gas-phase dissociative ionization e⁻ + AlH(vinyl) → AlH + C2H3⁺ + 2 e⁻ by CCSD(T)//ωB97X-D3(BJ) (remark: not checked against measurements) → thermochemical threshold E_th(0 K) 10.92 eV
electron-impact cracking of MoOF3 gas to MoF3⁺ + O + 2e⁻ by PBE0-D3(BJ)//ωB97X-D3(BJ) (remark: not checked against measurements) → thermochemical threshold E_th(0 K) 15.32 eV